First-principles data

NaAuSe (Pnma) / r²SCAN+rVV10 / density: 6.93 g/cm³ / energy above competing phases: 27 meV/atom / cohesive energy: 3.22 eV/atom